When rhombohedral SrPtBr6 (strontium platinum bromide) in R-3m, #166 is calculated with HSE, the theoretical least direct gap is 1.93 eV. We ran phonons alone in PBEsol, at 300 K on trigonal KCeNi2P2 (potassium cerium nickel phosphide) in P-3m1, #164 and found that its mean free path of electrons at 300 K is 13.3 nm. When monoclinic Hg4Sb4O5Br6 in P2_1/c, #14 is calculated with r2SCAN with independent particles and HSE06's gap, where absorption reaches 1 per μm, the photon energy at which absorption reaches 1 per μm is 3.31 eV. When rhombohedral Rb3TeO3F3 in R3, #146 is calculated with r²SCAN, the net magnetic moment is 0.00 μB/atom. We ran r2SCAN+rVV10 on rock-salt copper(I) bromide and found that its largest Brillouin figure n⁷p²/ρv is 1131 10⁻⁹ m² s/kg, its change of the mean refractive index with pressure is 12.06 10⁻³ per GPa, its largest stress-optic coefficient is 50.2 per TPa and its largest acousto-optic figure of merit for longitudinal sound is 43.35 10⁻¹⁵ s³/kg. When Na3Th(PO4)(P2O7) in P-1 is calculated with r²SCAN, the formation energy is -2.77 eV/atom. When orthorhombic Ag2CuPSe4 in Pmn2_1, #31 is calculated with HSE, the theoretical least direct gap is 1.34 eV. We ran r2SCAN+rVV10 on rhombohedral magnesium nitride chloride (Mg2NCl) in R-3m, #166 and found that its density-of-states mass of the electrons is 0.27 mₑ, its electron mass in the lightest direction is 0.22 mₑ, its electron mass in the heaviest direction is 0.31 mₑ, its electrons' distance to the next band at their edge is 2.90 eV, its density-of-states mass of the holes is 4.91 mₑ and its hole mass in the lightest direction is 1.21 mₑ.